DFT results

We ran DFT-HSE06 on ordered CdTe₀.₃₇₅Se₀.₅S₀.₁₂₅ (space group Cm) and found that its hole effective mass (harmonic mean over directions) is 0.307 mₑ and its energy of mixing ΔE_mix (reference states: Cd₂SeS and Cd₂TeSe, both in space group Pmc21) is 11.44 meV/atom.

We ran DFT (LDA) on the (110) surface plane of cadmium(II) telluride (CdTe) (space group Pbca) (9.0 Å film) (remark: doubtful: it includes the strain energy of another functional's geometry) and found that its specific surface energy is 0.39 J m-2.

When TlSO2F (space group P21/m) is calculated with HSE06+BSE, the binding energy E_bind of the lowest momentum-direct exciton is 1.427 eV, the lowest optically allowed excitonic transition energy is 3.745 eV and the BSE refractive index at 589 nm is 1.904.

When ordered Hg₀.₅Zn₀.₅S₀.₇₅Se₀.₂₅ (space group Cm) is calculated with Stillinger-Weber (force field), the volume is 23.2 Å3/atom.

When Li substituting for Au (site 6 of 7) in Pd₂Au₇CuSn₆ (space group Pm) (1 in 14) is calculated with DFT-PBEsol, the density of states within about 0.4 eV of the Fermi energy is 0.354 states/eV per atom.

When a neutral Hf-site vacancy (site 1 of 2) in Hf₃Zr₂C₄N (space group R3̄m) (30-atom cell) is calculated with DFT-r2SCAN (remark: doubtful: the cell's symmetry or starting geometry may have kept it from a lower structure), the density of states within about 0.4 eV of the Fermi energy is 0.245 states/eV per atom.

When the (110) surface of Zr5Se4 (space group I4/m) (7.3 Å film) is calculated with BEEF-vdW (remark: doubtful: it includes the strain energy of another functional's geometry), the specific surface energy is 0.56 J m-2.

When Br substituting for S (site 1 of 2) in 4H-zinc(II) sulfide (1 in 16) is calculated with AM05 (remark: doubtful: it includes the strain energy of another functional's geometry), the substitutional energy is 2.11 eV.

When a neutral In-site vacancy in AgZnIn (space group P3m1) (27-atom cell) is calculated with DFT-r2SCAN, the mean outward relaxation of the nearest neighbours around the defect is -0.012 Å and the maximum host-atom displacement is 0.270 Å.

When MgLaYAg (space group P4mm) is calculated with WC, the density of states within about 0.2 eV of the Fermi energy is 1.049 states/eV per atom and the Fermi velocity averaged over the Fermi surface is 2.472 10⁵ m/s.

When a neutral Ta-site vacancy (site 1 of 3) in Ta₃NbC (space group P1̄) (30-atom cell, from the pure elements) is calculated with r2SCAN+SOC (remark: doubtful: it includes the strain energy of another functional's geometry), the formation enthalpy is 3.49 eV.

When Co₂₁Ga₂B₆ (space group Fm3̄m) is calculated with DFT-PBEsol, the density of states within about 0.4 eV of the Fermi energy is 1.174 states/eV per atom, the spin polarisation of the electronic states near the Fermi level is -39.78 % and the max. atomic spin moment ms is 1.557 μ_B.

We ran DFT-r2SCAN on the (100) surface of Ni7As2Te (space group I4/mmm) (5.7 Å film) and found that its specific surface energy is 1.19 J m-2.

When Ru substituting for Si in chalcopyrite magnesium silicon diphosphide (space group I4̄2d) (1 in 10) is calculated with DFT-r2SCAN, the substitutional energy is 1.41 eV.

We ran DFT-r2SCAN on YbRu₂Ge₂ (space group I4/mmm) (remark: doubtful) and found that its density of states within about 0.4 eV of the Fermi energy is 3.002 states/eV per atom.

We ran DFT-r2SCAN on Mg substituting for Nb (4-fold site) in gamma-Nb₄N₃ (1 in 20) and found that its lattice parameter along the a axis is 4.386 Å, its lattice parameter c is 8.655 Å, its ⟨d⟩ from the doped site to its 4 NNs is 2.134 Å and its relative change in mean atomic volume is 0.019 %.